Computed values

In<sub>0.5625</sub>Al<sub>0.375</sub>Ga<sub>0.0625</sub>P–In<sub>0.125</sub>Al<sub>0.875</sub>As<sub>0.75</sub>P<sub>0.25</sub> heterointerface, (001) orientation, at the in-plane lattice constant of Al<sub>0.5625</sub>Ga<sub>0.4375</sub>As by HSE06+SOC -> E<sub>c</sub>(In<sub>0.125</sub>Al<sub>0.875</sub>As<sub>0.75</sub>P<sub>0.25</sub>) - E<sub>c</sub>(In<sub>0.5625</sub>Al<sub>0.375</sub>Ga<sub>0.0625</sub>P) -0.145 eV, E<sub>v</sub>(In<sub>0.5625</sub>Al<sub>0.375</sub>Ga<sub>0.0625</sub>P) - E<sub>v</sub>(In<sub>0.125</sub>Al<sub>0.875</sub>As<sub>0.75</sub>P<sub>0.25</sub>) -0.117 eV, calculated band gap of In<sub>0.5625</sub>Al<sub>0.375</sub>Ga<sub>0.0625</sub>P 2.23 eV, calculated band gap of In<sub>0.125</sub>Al<sub>0.875</sub>As<sub>0.75</sub>P<sub>0.25</sub> 1.96 eV
β-AlGaO<sub>3</sub>–β-Al<sub>x</sub>In<sub>1−x</sub>GaO<sub>3</sub> (x = 0.75) heterointerface, (−201) orientation, at the in-plane lattice constant of β-Ga<sub>2</sub>O<sub>3</sub> by a dielectric-dependent hybrid+SOC -> E<sub>c</sub>(β-Al<sub>0.75</sub>In<sub>0.25</sub>GaO<sub>3</sub>) - E<sub>c</sub>(β-AlGaO<sub>3</sub>) -0.289 eV, calculated band gap of β-AlGaO<sub>3</sub> 6.05 eV, calculated band gap of β-Al<sub>0.75</sub>In<sub>0.25</sub>GaO<sub>3</sub> 5.53 eV
In0.125Ga0.875As/AlAs0.875Sb0.125 on GaAs(001) by HSE06+SOC -> E<sub>c</sub>(AlAs<sub>0.875</sub>Sb<sub>0.125</sub>) - E<sub>c</sub>(In<sub>0.125</sub>Ga<sub>0.875</sub>As) 0.197 eV, E<sub>v</sub>(In<sub>0.125</sub>Ga<sub>0.875</sub>As) - E<sub>v</sub>(AlAs<sub>0.875</sub>Sb<sub>0.125</sub>) 0.337 eV, calculated band gap of In<sub>0.125</sub>Ga<sub>0.875</sub>As 1.09 eV, calculated band gap of AlAs<sub>0.875</sub>Sb<sub>0.125</sub> 1.62 eV
In<sub>0.3125</sub>Al<sub>0.375</sub>Ga<sub>0.3125</sub>As–In<sub>0.875</sub>Ga<sub>0.125</sub>As<sub>0.125</sub>P<sub>0.875</sub> heterointerface, (001) orientation, at the in-plane lattice constant of InP by HSE06+SOC -> E<sub>c</sub>(In<sub>0.875</sub>Ga<sub>0.125</sub>As<sub>0.125</sub>P<sub>0.875</sub>) - E<sub>c</sub>(In<sub>0.3125</sub>Al<sub>0.375</sub>Ga<sub>0.3125</sub>As) -0.150 eV, E<sub>v</sub>(In<sub>0.3125</sub>Al<sub>0.375</sub>Ga<sub>0.3125</sub>As) - E<sub>v</sub>(In<sub>0.875</sub>Ga<sub>0.125</sub>As<sub>0.125</sub>P<sub>0.875</sub>) 0.204 eV, calculated band gap of In<sub>0.3125</sub>Al<sub>0.375</sub>Ga<sub>0.3125</sub>As 1.18 eV, calculated band gap of In<sub>0.875</sub>Ga<sub>0.125</sub>As<sub>0.125</sub>P<sub>0.875</sub> 1.24 eV
indium arsenide–In<sub>x</sub>Al<sub>1−x</sub>As (x = 0.6875) heterointerface, (001) orientation, at the in-plane lattice constant of GaSb by HSE06+SOC -> E<sub>c</sub>(In<sub>0.6875</sub>Al<sub>0.3125</sub>As) - E<sub>c</sub>(InAs) 0.393 eV, E<sub>v</sub>(InAs) - E<sub>v</sub>(In<sub>0.6875</sub>Al<sub>0.3125</sub>As) 0.0483 eV, calculated band gap of InAs 0.263 eV, calculated band gap of In<sub>0.6875</sub>Al<sub>0.3125</sub>As 0.704 eV
Zn<sub>x</sub>Cd<sub>1−x</sub>Se (x = 0.6875)–Zn<sub>0.5625</sub>Mg<sub>0.4375</sub>S<sub>0.8125</sub>Se<sub>0.1875</sub> heterointerface, (001) orientation, at the in-plane lattice constant of Zn<sub>0.875</sub>Cd<sub>0.125</sub>Se by HSE06+SOC -> E<sub>c</sub>(Zn<sub>0.5625</sub>Mg<sub>0.4375</sub>S<sub>0.8125</sub>Se<sub>0.1875</sub>) - E<sub>c</sub>(Zn<sub>0.6875</sub>Cd<sub>0.3125</sub>Se) 0.616 eV, E<sub>v</sub>(Zn<sub>0.6875</sub>Cd<sub>0.3125</sub>Se) - E<sub>v</sub>(Zn<sub>0.5625</sub>Mg<sub>0.4375</sub>S<sub>0.8125</sub>Se<sub>0.1875</sub>) 0.787 eV, calculated band gap of Zn<sub>0.6875</sub>Cd<sub>0.3125</sub>Se 1.90 eV, calculated band gap of Zn<sub>0.5625</sub>Mg<sub>0.4375</sub>S<sub>0.8125</sub>Se<sub>0.1875</sub> 3.30 eV
CdSe/Hg0.5Cd0.5Se on CdSe(001) by HSE06+SOC -> E<sub>c</sub>(Hg<sub>0.5</sub>Cd<sub>0.5</sub>Se) - E<sub>c</sub>(CdSe) -0.585 eV, E<sub>v</sub>(CdSe) - E<sub>v</sub>(Hg<sub>0.5</sub>Cd<sub>0.5</sub>Se) -0.290 eV, calculated band gap of CdSe 1.39 eV, calculated band gap of Hg<sub>0.5</sub>Cd<sub>0.5</sub>Se 0.513 eV
germanium–Si<sub>1−x</sub>Ge<sub>x</sub> (x = 0.5) heterointerface, (001) orientation, at the in-plane lattice constant of Si by HSE06+SOC -> E<sub>c</sub>(Si<sub>0.5</sub>Ge<sub>0.5</sub>) - E<sub>c</sub>(Ge) -0.215 eV, E<sub>v</sub>(Ge) - E<sub>v</sub>(Si<sub>0.5</sub>Ge<sub>0.5</sub>) 0.541 eV, calculated band gap of Ge 0.455 eV, calculated band gap of Si<sub>0.5</sub>Ge<sub>0.5</sub> 0.781 eV
AlAs<sub>1−x</sub>P<sub>x</sub> (x = 0.875)–In<sub>0.125</sub>Ga<sub>0.875</sub>As<sub>0.375</sub>P<sub>0.625</sub> heterointerface, (001) orientation, at the in-plane lattice constant of AlP by HSE06+SOC -> E<sub>c</sub>(In<sub>0.125</sub>Ga<sub>0.875</sub>As<sub>0.375</sub>P<sub>0.625</sub>) - E<sub>c</sub>(AlAs<sub>0.125</sub>P<sub>0.875</sub>) 0.540 eV, E<sub>v</sub>(AlAs<sub>0.125</sub>P<sub>0.875</sub>) - E<sub>v</sub>(In<sub>0.125</sub>Ga<sub>0.875</sub>As<sub>0.375</sub>P<sub>0.625</sub>) -0.830 eV, calculated band gap of AlAs<sub>0.125</sub>P<sub>0.875</sub> 2.13 eV, calculated band gap of In<sub>0.125</sub>Ga<sub>0.875</sub>As<sub>0.375</sub>P<sub>0.625</sub> 1.84 eV
β-AlGaO<sub>3</sub>–β-(Al<sub>x</sub>Ga<sub>1−x</sub>)<sub>2</sub>O<sub>3</sub> (x = 0.75) heterointerface, (010) orientation, at the in-plane lattice constant of β-Al<sub>0.25</sub>Ga<sub>1.75</sub>O<sub>3</sub> by a dielectric-dependent hybrid+SOC -> E<sub>c</sub>(β-Al<sub>1.5</sub>Ga<sub>0.5</sub>O<sub>3</sub>) - E<sub>c</sub>(β-AlGaO<sub>3</sub>) 0.391 eV, calculated band gap of β-AlGaO<sub>3</sub> 6.19 eV, calculated band gap of β-Al<sub>1.5</sub>Ga<sub>0.5</sub>O<sub>3</sub> 6.71 eV
Si<sub>1−x</sub>Ge<sub>x</sub> (x = 0.375)–Si<sub>0.875</sub>Ge<sub>0.03125</sub>Sn<sub>0.09375</sub> heterointerface, (001) orientation, at the in-plane lattice constant of Ge<sub>0.96875</sub>Sn<sub>0.03125</sub> by HSE06+SOC -> E<sub>c</sub>(Si<sub>0.875</sub>Ge<sub>0.03125</sub>Sn<sub>0.09375</sub>) - E<sub>c</sub>(Si<sub>0.625</sub>Ge<sub>0.375</sub>) -0.0857 eV, E<sub>v</sub>(Si<sub>0.625</sub>Ge<sub>0.375</sub>) - E<sub>v</sub>(Si<sub>0.875</sub>Ge<sub>0.03125</sub>Sn<sub>0.09375</sub>) 0.0718 eV, calculated band gap of Si<sub>0.625</sub>Ge<sub>0.375</sub> 0.517 eV, calculated band gap of Si<sub>0.875</sub>Ge<sub>0.03125</sub>Sn<sub>0.09375</sub> 0.504 eV
Ge/Ge0.96875Sn0.03125 on Ge(110) by HSE06+SOC -> E<sub>c</sub>(Ge<sub>0.96875</sub>Sn<sub>0.03125</sub>) - E<sub>c</sub>(Ge) -0.0673 eV, E<sub>v</sub>(Ge) - E<sub>v</sub>(Ge<sub>0.96875</sub>Sn<sub>0.03125</sub>) -0.0698 eV, calculated band gap of Ge 0.716 eV, calculated band gap of Ge<sub>0.96875</sub>Sn<sub>0.03125</sub> 0.579 eV
GaAs<sub>1−x</sub>Sb<sub>x</sub> (x = 0.125)–In<sub>x</sub>Ga<sub>1−x</sub>P (x = 0.5) heterointerface, (001) orientation, at the in-plane lattice constant of GaAs by HSE06+SOC -> E<sub>c</sub>(In<sub>0.5</sub>Ga<sub>0.5</sub>P) - E<sub>c</sub>(GaAs<sub>0.875</sub>Sb<sub>0.125</sub>) 0.211 eV, E<sub>v</sub>(GaAs<sub>0.875</sub>Sb<sub>0.125</sub>) - E<sub>v</sub>(In<sub>0.5</sub>Ga<sub>0.5</sub>P) 0.672 eV, calculated band gap of GaAs<sub>0.875</sub>Sb<sub>0.125</sub> 1.06 eV, calculated band gap of In<sub>0.5</sub>Ga<sub>0.5</sub>P 1.94 eV
Zn<sub>0.875</sub>Mg<sub>0.125</sub>S<sub>0.9375</sub>Te<sub>0.0625</sub>–aluminum phosphide heterointerface, (110) orientation, at the in-plane lattice constant of ZnS by HSE06+SOC (remark: this method failed a lab check: barrier for electrons) -> E<sub>c</sub>(AlP) - E<sub>c</sub>(Zn<sub>0.875</sub>Mg<sub>0.125</sub>S<sub>0.9375</sub>Te<sub>0.0625</sub>) -0.537 eV
Zn<sub>x</sub>Cd<sub>1−x</sub>Te (x = 0.3125)–Zn<sub>x</sub>Cd<sub>1−x</sub>Te (x = 0.8125) heterointerface, (001) orientation, at the in-plane lattice constant of Zn<sub>0.375</sub>Cd<sub>0.625</sub>Te by HSE06+SOC -> E<sub>c</sub>(Zn<sub>0.8125</sub>Cd<sub>0.1875</sub>Te) - E<sub>c</sub>(Zn<sub>0.3125</sub>Cd<sub>0.6875</sub>Te) 0.253 eV, E<sub>v</sub>(Zn<sub>0.3125</sub>Cd<sub>0.6875</sub>Te) - E<sub>v</sub>(Zn<sub>0.8125</sub>Cd<sub>0.1875</sub>Te) -0.0887 eV, calculated band gap of Zn<sub>0.3125</sub>Cd<sub>0.6875</sub>Te 1.40 eV, calculated band gap of Zn<sub>0.8125</sub>Cd<sub>0.1875</sub>Te 1.57 eV
In0.25Ga0.75Sb/In0.0625Ga0.9375As0.25Sb0.75 on In0.125Al0.875Sb(001) by HSE06+SOC -> E<sub>c</sub>(In<sub>0.0625</sub>Ga<sub>0.9375</sub>As<sub>0.25</sub>Sb<sub>0.75</sub>) - E<sub>c</sub>(In<sub>0.25</sub>Ga<sub>0.75</sub>Sb) -0.205 eV, E<sub>v</sub>(In<sub>0.25</sub>Ga<sub>0.75</sub>Sb) - E<sub>v</sub>(In<sub>0.0625</sub>Ga<sub>0.9375</sub>As<sub>0.25</sub>Sb<sub>0.75</sub>) -0.0137 eV, calculated band gap of In<sub>0.25</sub>Ga<sub>0.75</sub>Sb 0.323 eV, calculated band gap of In<sub>0.0625</sub>Ga<sub>0.9375</sub>As<sub>0.25</sub>Sb<sub>0.75</sub> 0.104 eV
barium stannate–PbZr<sub>x</sub>Sn<sub>1−x</sub>O<sub>3</sub> (x = 0.75) heterointerface, (001) orientation, at the in-plane lattice constant of BaSnO<sub>3</sub> by a dielectric-dependent hybrid+SOC (remark: this method failed a lab check: barrier for electrons) -> E<sub>c</sub>(PbZr<sub>0.75</sub>Sn<sub>0.25</sub>O<sub>3</sub>) - E<sub>c</sub>(BaSnO<sub>3</sub>) 1.64 eV
GaAs<sub>1−x</sub>P<sub>x</sub> (x = 0.8125)–In<sub>0.125</sub>Al<sub>0.125</sub>Ga<sub>0.75</sub>P heterointerface, (001) orientation, at the in-plane lattice constant of Al<sub>0.4375</sub>Ga<sub>0.5625</sub>P by HSE06+SOC -> E<sub>c</sub>(In<sub>0.125</sub>Al<sub>0.125</sub>Ga<sub>0.75</sub>P) - E<sub>c</sub>(GaAs<sub>0.1875</sub>P<sub>0.8125</sub>) -0.0917 eV, E<sub>v</sub>(GaAs<sub>0.1875</sub>P<sub>0.8125</sub>) - E<sub>v</sub>(In<sub>0.125</sub>Al<sub>0.125</sub>Ga<sub>0.75</sub>P) 0.157 eV, calculated band gap of GaAs<sub>0.1875</sub>P<sub>0.8125</sub> 2.07 eV, calculated band gap of In<sub>0.125</sub>Al<sub>0.125</sub>Ga<sub>0.75</sub>P 2.13 eV
Si<sub>0.53125</sub>Ge<sub>0.34375</sub>Sn<sub>0.125</sub>–germanium heterointerface, (001) orientation, at the in-plane lattice constant of Si<sub>0.25</sub>Ge<sub>0.75</sub> by HSE06+SOC -> E<sub>c</sub>(Ge) - E<sub>c</sub>(Si<sub>0.53125</sub>Ge<sub>0.34375</sub>Sn<sub>0.125</sub>) 0.162 eV, E<sub>v</sub>(Si<sub>0.53125</sub>Ge<sub>0.34375</sub>Sn<sub>0.125</sub>) - E<sub>v</sub>(Ge) -0.242 eV, calculated band gap of Si<sub>0.53125</sub>Ge<sub>0.34375</sub>Sn<sub>0.125</sub> 0.784 eV, calculated band gap of Ge 0.704 eV
In0.1875Al0.75Ga0.0625As0.625P0.375/Al0.1875Ga0.8125As on GaAs(001) by HSE06+SOC -> E<sub>c</sub>(Al<sub>0.1875</sub>Ga<sub>0.8125</sub>As) - E<sub>c</sub>(In<sub>0.1875</sub>Al<sub>0.75</sub>Ga<sub>0.0625</sub>As<sub>0.625</sub>P<sub>0.375</sub>) 0.0220 eV, E<sub>v</sub>(In<sub>0.1875</sub>Al<sub>0.75</sub>Ga<sub>0.0625</sub>As<sub>0.625</sub>P<sub>0.375</sub>) - E<sub>v</sub>(Al<sub>0.1875</sub>Ga<sub>0.8125</sub>As) -0.444 eV, calculated band gap of In<sub>0.1875</sub>Al<sub>0.75</sub>Ga<sub>0.0625</sub>As<sub>0.625</sub>P<sub>0.375</sub> 1.96 eV, calculated band gap of Al<sub>0.1875</sub>Ga<sub>0.8125</sub>As 1.53 eV
β-(In<sub>x</sub>Ga<sub>1−x</sub>)<sub>2</sub>O<sub>3</sub> (x = 0.125)–β-(In<sub>x</sub>Ga<sub>1−x</sub>)<sub>2</sub>O<sub>3</sub> (x = 0.25) heterointerface, (001) orientation, at the in-plane lattice constant of β-Al<sub>0.75</sub>In<sub>0.5</sub>Ga<sub>0.75</sub>O<sub>3</sub> by a dielectric-dependent hybrid+SOC -> E<sub>c</sub>(β-In<sub>0.5</sub>Ga<sub>1.5</sub>O<sub>3</sub>) - E<sub>c</sub>(β-In<sub>0.25</sub>Ga<sub>1.75</sub>O<sub>3</sub>) -0.124 eV, calculated band gap of β-In<sub>0.25</sub>Ga<sub>1.75</sub>O<sub>3</sub> 4.74 eV, calculated band gap of β-In<sub>0.5</sub>Ga<sub>1.5</sub>O<sub>3</sub> 4.56 eV
In<sub>0.625</sub>Al<sub>0.375</sub>As<sub>0.375</sub>P<sub>0.625</sub>–In<sub>0.1875</sub>Ga<sub>0.8125</sub>As<sub>0.75</sub>P<sub>0.25</sub> heterointerface, (001) orientation, at the in-plane lattice constant of GaAs by HSE06+SOC -> E<sub>c</sub>(In<sub>0.1875</sub>Ga<sub>0.8125</sub>As<sub>0.75</sub>P<sub>0.25</sub>) - E<sub>c</sub>(In<sub>0.625</sub>Al<sub>0.375</sub>As<sub>0.375</sub>P<sub>0.625</sub>) -0.245 eV, E<sub>v</sub>(In<sub>0.625</sub>Al<sub>0.375</sub>As<sub>0.375</sub>P<sub>0.625</sub>) - E<sub>v</sub>(In<sub>0.1875</sub>Ga<sub>0.8125</sub>As<sub>0.75</sub>P<sub>0.25</sub>) -0.279 eV, calculated band gap of In<sub>0.625</sub>Al<sub>0.375</sub>As<sub>0.375</sub>P<sub>0.625</sub> 1.84 eV, calculated band gap of In<sub>0.1875</sub>Ga<sub>0.8125</sub>As<sub>0.75</sub>P<sub>0.25</sub> 1.31 eV
In<sub>0.75</sub>Ga<sub>0.25</sub>As<sub>0.75</sub>Sb<sub>0.25</sub>–Al<sub>x</sub>Ga<sub>1−x</sub>Sb (x = 0.1875) heterointerface, (001) orientation, at the in-plane lattice constant of GaSb by HSE06+SOC -> E<sub>c</sub>(Al<sub>0.1875</sub>Ga<sub>0.8125</sub>Sb) - E<sub>c</sub>(In<sub>0.75</sub>Ga<sub>0.25</sub>As<sub>0.75</sub>Sb<sub>0.25</sub>) 0.940 eV, E<sub>v</sub>(In<sub>0.75</sub>Ga<sub>0.25</sub>As<sub>0.75</sub>Sb<sub>0.25</sub>) - E<sub>v</sub>(Al<sub>0.1875</sub>Ga<sub>0.8125</sub>Sb) -0.251 eV, calculated band gap of In<sub>0.75</sub>Ga<sub>0.25</sub>As<sub>0.75</sub>Sb<sub>0.25</sub> 0.110 eV, calculated band gap of Al<sub>0.1875</sub>Ga<sub>0.8125</sub>Sb 0.800 eV
Al<sub>x</sub>Ga<sub>1−x</sub>N (x = 0.5)–aluminum nitride heterointerface, (0001) orientation, at the in-plane lattice constant of AlN by HSE06+SOC -> E<sub>c</sub>(AlN) - E<sub>c</sub>(Al<sub>0.5</sub>Ga<sub>0.5</sub>N) 0.818 eV, calculated band gap of Al<sub>0.5</sub>Ga<sub>0.5</sub>N 4.37 eV, calculated band gap of AlN 5.64 eV